Simulation summary

When CsAg2CeF8 (space group I422) is calculated with r2SCAN, the mean Cs Bader volume is 33.6 Å³, the mean Ag Bader volume is 19.8 Å³, the mean Ce Bader volume is 14.7 Å³ and the mean F Bader volume is 14.9 Å³.